crystal & symmetry & system & theory & remark & result & measured \\
\hline
InGe2SbS5 & - & isolated sheet & DFT (PBE) & doubtful & VBM depth below vacuum 5.53 eV & - \\
cubic TiSrO3 & - & -1.2% biaxial strain in the (110) plane & GW (G₀W₀@PBE) & - & theoretical energy band gap 3.20 eV & unstrained TiSrO3 (Pm-3m): band gap = 3.2 eV (298 K) \\
RhPtCoFe & Pmmm & - & DFT (PBEsol) & - & formation energy -0.07 eV per atom & - \\
BaSrTi2O6 & P4/mmm & - & DFT (PBE) & - & theoretical energy band gap 1.78 eV & Ba0.5Sr0.5TiO3 (alloy, Pm-3m): optical gap = 3.2 eV (film, spin-coated at 8000 rpm on Si(100), annealed 850 C, reflectance Tauc plot) \\
ScInGeSiO7 & P1 & - & DFT (PBEsol) & - & conduction-band effective mass 0.43 m_0 & - \\
LiFe6SnGe3 & R3m & -0.8% biaxial strain in the (0001) plane & DFT (PBE) & - & density of states N(E) averaged over approximately E_F ± 0.4 eV 0.759 states/eV per atom; spin polarization near the Fermi level -35.49 %; maximum local spin moment 2.105 Bohr magnetons; strain energy E_s 1.453 meV/atom; mean in-plane stress σ_∥ (positive = tensile) -2.104 GPa & - \\
SnCdF6 & R-3 & +1.5% biaxial strain in the (0001) plane & DFT (PBE) & - & lowest zone-centre optic mode frequency (negative when imaginary) 68.54 1/cm; mean clamped-ion dielectric constant 2.223; static refractive index n(0) averaged over directions 1.491; n_e − n_o 0.003 & - \\
ScIn2AlO6 & Cm & +0.5% uniaxial strain along [100] & DFT (PBE) & - & theoretical minimum vertical band gap 2.102 eV & - \\
ordered Sc0.6Al0.4N & R-3m & +2.4% biaxial strain in the (0001) plane & DFT (PBEsol) & - & cell parameter a 3.132 Å; lattice parameter c 36.76 Å; density 4.131 g/cm^3; nearest-neighbor distance averaged over all atoms 2.166 Å; smallest first-neighbour distance of scandium 2.220 Å; maximum distance from Sc to its first-shell neighbors 2.226 Å & - \\
Mo4S3Se3Te2 & P3m1 & - & optB88-vdW & - & theoretical minimum vertical band gap 0.439 eV & - \\
Sn2LaLiO6 & I-42m & - & DFT (PBEsol) & - & density 6.296 g/cm^3; nearest-neighbor distance averaged over all atoms 2.128 Å; cell parameter a 5.574 Å; lattice parameter c 8.137 Å; average distance from the Li site to its 20 nearest neighbors 3.083 Å & - \\
Hg3S2Te & P3m1 & - & DFT (PBE) & - & formation energy -0.12 eV per atom & - \\
SnTiPb2O6 & P4/mmm & at 8 GPa & DFT (PBEsol) & - & ΔV/V_0 -4.051 % & - \\
AlScCO & P6_3mc & - & DFT (PBE) & - & formation energy -1.74 eV per atom & - \\
Ag2KInF6 & Fm-3m & - & PBE+D3(BJ) & doubtful: it includes the strain energy of another functional's geometry & formation energy -1.76 eV per atom & - \\
Ir2Si & P6_3/mmc & at 20 GPa & rSCAN & - & atomic volume 12.9 Å³ per atom & - \\